DFT results

Crystal & Space group & System & Method & Remark & Result \\
\hline
MgO & - & (V_Mg–V_Mg) defect complex & DFT-HSE06 & the host may rearrange around v_Mg–v_Mg(+1); a lower state of v_Mg–v_Mg(+1) may be missing; v_Mg–v_Mg(0) can rearrange into a lower defect; the host may rearrange around v_Mg–v_Mg(0) & transition level above valence band (+1/0) 0.40 eV; transition level below conduction band (+1/0) 6.14 eV \\
Ag2CuAsO4 & P1 & Nd on Ag's site, site 1a at 0.17 0.75 0.53, in the growth that favours it most & r²SCAN with HSE06 band edges & further charges may be stable & formation energy with Fermi level in mid gap 2.64 eV \\